Computed values

Si DB (3 N back-bonds) with Al on the Si site, Si3N4 on polar Al0.25Ga0.75N, near-interface, 1.0 Å into amorphous Si3N4 from interface 2 (N face, (000-1), of Al0.25Ga0.75N) by HISS (remark: one site in one model; shallow levels aren't counted) => thermodynamically stable charge state for all Fermi levels in the Al0.25Ga0.75N gap 0.00 e